When the complex formed by a Mg-on-Al substitution and a Ti-on-Al substitution in wurtzite aluminium nitride (charge -1, spin 1/2, about Cs symmetry, nucleus: Al with 4 N at 1.85 to 1.90 Å, 3.18 Å from the atom with the most spin, mean of 2 alike) is calculated with DFT-HSE06, the ²⁷Al quadrupolar coupling constant is 2.26 MHz, the η_EFG is 0.89, the ∫(ρ↑ − ρ↓) dV over the atom's Voronoi cell is 0.005 electrons, the s-orbital spin population in the atom's PAW sphere is 0.001 electrons and the l = 1 component of the spin population in the atom's PAW sphere is 0.002 electrons.